DFT results

Crystal, Space group, Case, Method, V/N [Å3/atom]
Lu₂Hf₃N₆ (lutetium hafnium nitride), C2/m, -, r2SCAN, 13.3
Sc₅Mg₂Hf₂Ga₄B₁₆, R3̄m, -, r2SCAN, 11.3
Ta₄InB₄ (tantalum indium boride), Cmcm, -, r2SCAN, 12.8
Hf2InB3, C2/m, no spin, r2SCAN, 13.0
CsHf6O11N, C2/c, -, r2SCAN, 18.4
SrMgTe₂ (strontium magnesium telluride), P2/m, -, r²SCAN+rVV10, 35.4
MgHf₈N₈Cl₈, R3̄, -, r2SCAN, 19.3
Sr₁₁EuBi₁₂Cu₁₂S₃₆, Pm, -, r2SCAN, 22.7
Bi16NiPtTi14O56, C2, -, r2SCAN, 12.9
Lu3Fe5O12, Ia-3d, -, r²SCAN+U, 11.6
Li-Ba-Pt compound LiBaPt, P4/nmm, -, r²SCAN+rVV10, 24.1
Eu-Mn-Al compound Eu₂Mn₅Al₁₂, R3̄m, -, r2SCAN, 16.9